Computed values

| crystal | symmetry | method | remark | energy of mixing from NbTe3 and NbSe3 in the P21/m structure [meV/atom] |
|---|---|---|---|---|
| Nb₂TeSe₅ | Pm, No. 6 | r²SCAN+D3(BJ) | doubtful | 6.377 |